crystal & system & method & remark & result \\
\hline
4-layer WS₂ slab with the stacking sequence AbA BcB AbA BcB & atomic planes listed from the bottom, A/B/C for anions and a/b/c for cations & optB86b-vdW & not checked against measurements & lattice constant set equal to that of the freestanding monolayer 3.168 Å; interlayer adhesion energy per interface 25.05 meV/Å^2; ΔV (top vacuum − bottom vacuum) -57.2 mV; vertical electric polarisation P_2D (upwards taken as positive) -0.506 pC/m \\
4-layer stack of BN in Ab Bc Cb Ac stacking & atomic planes listed from the bottom, A/B/C for anions and a/b/c for cations & r²SCAN+rVV10 & - & lattice constant set equal to that of the freestanding monolayer 2.498 Å \\